* fluorite-type SiO2, under 8 GPa pressure: DFT (PBE) enthalpy difference with respect to the Pa-3 structure 711.4 meV per atom